Computed values

Within HSE06, interstitial iron (Fe_i) diffusion in ferroelectric orthorhombic hafnia (path: the lowest for long-range travel along one line, charge +3) (remark: a change of spin could lower the barrier; a rival form or path lies close; the supercell may bias an open shell's anisotropy; not checked against measurements) is found to have a lowest principal value of the saddle's elastic dipole less the ground state's orientation average (positive if it expands the crystal) of -15.5 eV, a middle principal value of the saddle's elastic dipole less the ground state's orientation average (positive if it expands the crystal) of -5.9 eV and a highest principal value of the saddle's elastic dipole less the ground state's orientation average (positive if it expands the crystal) of 11.3 eV.
B on Si's site next to interstitial Cu in α-quartz SiO2 (P3221) (charge +1, spin 1/2, about C1 symmetry, nucleus: O with 2 Si at 1.68 to 1.69 Å and 1 Cu at 1.93 Å, 1.93 Å from the atom with the most spin) was studied in PBEsol on HSE06 geometries, where its isotropic ¹⁷O hyperfine coupling a equals -12.1 MHz, its axial ¹⁷O hyperfine coupling b (A∥ = a + 2b) equals -7.72 MHz, its quadrupole coupling eQVzz/h of ¹⁷O equals 5.03 MHz and its net spin on the atom (in its Voronoi cell) equals 0.043 electrons.
The boron-chromium pair (B_Si–Cr_i) in diamond cubic silicon (charge +1, spin 2, about Cs symmetry, nucleus: Si with 1 B at 2.09 Å and 3 Si at 2.39 Å, 4.32 Å from the atom with the most spin) was studied in PBEsol on HSE06 geometries, where its net spin on the atom (in its Voronoi cell) equals 0.015 electrons.
Within HSE06 on r²SCAN geometries, an O vacancy (charge +1; the missing O was bonded to 2 In and 1 Ga; nearest metals Ga at 1.8 Å, In at 2.1 Å, Zn at 3.3 Å, In at 3.5 Å and In at 3.7 Å) in InGaZnO4 in a low-density amorphous state at 4.75 g/cm³ (remark: not checked against measurements; a learned potential made the glass; this form is never the stable one in HSE06) is found to have a standard deviation of the whole ESR pattern from In, Ga and H hyperfine splittings of 152.1 mT, a standard deviation of the whole ESR pattern from In, Ga and H hyperfine splittings (without the nucleus that adds most) of 40.8 mT and a participation ratio of the spin (as a share of a cell of about 170 atoms) of 0.043.
Within r²SCAN + Boltzmann transport, hexagonal close-packed ruthenium (10-10) with 7.6 × 10¹⁸ carbon atoms per m², deposited randomly and annealed (mean of 2 samples, cut with its top layer 0.78 Å above the next, 92 Å² surface cell) (remark: this method missed its lab check) is found to have a diffuseness 1 - p of electron scattering (share of drift momentum lost, 0 if specular) of 0.776, an added resistivity times thickness per surface of a thick film (averaged over current directions) of 5.25 μΩ cm nm, an added resistivity times thickness per surface of a thick film (current along [1-210]) of 6.92 μΩ cm nm and an added resistivity times thickness per surface of a thick film (current along [0001]) of 3.58 μΩ cm nm.
Cp adsorbed on Mo(110) precovered with 11.4 O per nm² (1.75 nm² cell) was studied in RPBE//rev-vdW-DF2 (remark: the same calculation in rev-vdW-DF2 missed its lab check on clean surfaces; the layer has a lower arrangement that the search missed; the clean surface's cell may differ in width), where its change in adsorption energy from the clean surface (positive if weaker) equals 1.15 eV.
Within ωB97M-V//ωB97X-D3(BJ), the gas-phase dissociation RuCp(SiH3)(CO)2⁻ → RuCp(CO)2⁻ + SiH3 (remark: not checked against measurements) is found to have a dissociation energy at 0 K of 1.66 eV.
Within LDA on r²SCAN+rVV10 geometries, an unsupported (210) nanosheet comprising 3 cationic layers of antipolar Pbca-ZrO2 (10.1 x 5.3 x 5.1 Å reference cell for hkl, uncovered surfaces) (remark: not checked against measurements) is found to have an energy of the crystal that it was cut from relative to the bulk monoclinic (P21/c) phase of 26.4 meV per cation.